First-principles data

At the HSE level, cubic BaCuZn3 in Pm-3m shows a bulk modulus B_0 of 44 GPa.

According to N12, KInI3 in R-3 has a bulk modulus B_0 of 11 GPa.

According to HSE, rhombohedral Ca4RhAg3 in R-3m has a bulk modulus B_0 of 43 GPa.

At the PET-OMat-S (machine-learned potential) level, orthorhombic RhAg3Cu4 in Pmm2 shows a bulk modulus B_0 of 125 GPa.

At the MACE-MPA-0 (machine-learned potential) level, tetragonal Li2CuAsS4 in I-42m shows a bulk modulus B_0 of 39 GPa.

According to GGA-PBEsol, cubic Ir3GaC in Pm-3m has a bulk modulus B_0 of 283 GPa.

Experimentally, TiB2 (P6/mmm) has a bulk modulus of 256 GPa (hexagonal, from single-crystal elastic constants). At the GGA-PBEsol level, hexagonal TiB2 shows a bulk modulus B_0 of 265 GPa.

At the PET-OMat-S (machine-learned potential) level, trigonal CoPtNi2Si5 in P3m1 shows a bulk modulus B_0 of 151 GPa.

According to GGA-PBEsol, Mg3LuTi2N3O3 in C2/m has a bulk modulus B_0 of 196 GPa.

According to r²SCAN, cubic CrCo in Pm-3m (remark: doubtful) has a bulk modulus B_0 of 130 GPa.

At the SevenNet-0 (machine-learned potential) level, cubic Zn6TiO8 in Fm-3m shows a bulk modulus B_0 of 142 GPa.

According to MACE-MPA-0 (machine-learned potential), Rh3GaGe2 in P6/mmm has a bulk modulus B_0 of 153 GPa.

At the MACE-MPA-0 (machine-learned potential) level, orthorhombic Lu3NbO7 in Pnma shows a bulk modulus B_0 of 140 GPa.

According to SevenNet-0 (machine-learned potential), rhombohedral Mg4RhPd2Ag in R-3m has a bulk modulus B_0 of 92 GPa.

At the r²SCAN level, tetragonal Ta2MnPt9 in P4/mmm shows a bulk modulus B_0 of 255 GPa.

At the MACE-MPA-0 (machine-learned potential) level, monoclinic Mn2Pt2Ni5 in C2/m shows a bulk modulus B_0 of 169 GPa.

At the r²SCAN level, rhombohedral MgH12TeO9 in R3 shows a bulk modulus B_0 of 37 GPa.

At the GGA-PBEsol level, orthorhombic Pt3PdNi4 in Pmm2 shows a bulk modulus B_0 of 240 GPa.

According to r²SCAN, tetragonal In4P3Bi in I-42m has a bulk modulus B_0 of 58 GPa.

According to HSE, orthorhombic HfIrSi in Pnma has a bulk modulus B_0 of 230 GPa.

At the MACE-MPA-0 (machine-learned potential) level, trigonal Ce2AgAuSi2 in P3m1 shows a bulk modulus B_0 of 69 GPa.

According to rVV10, triclinic C16H4Br4N4 in P-1 has a bulk modulus B_0 of 18 GPa.

According to MACE-MPA-0 (machine-learned potential), tetragonal HgMn6Te7 in I-4m2 has a bulk modulus B_0 of 39 GPa.

According to MACE-MPA-0 (machine-learned potential), trigonal VNb2TiN4 in P3m1 has a bulk modulus B_0 of 333 GPa.